* clean a-Al2O3, top Al atom (originally bonded to 3 O) carrying 3 Cl and 2 PMe3 (the surface has 3 H on its O atoms), 1.11 nm² cell: r2SCAN+rVV10 (remark: a state may be metastable; one patch of a glass that a learned potential made) net Bader charge on the Al atom 2.46 e, sum of the Bader charges of the ligands -2.43 e, outward displacement Δz of the aluminum atom 2.14 Å, shortest bond length between the Al atom and the surface 1.84 Å, no. of Al-surface bonds left 1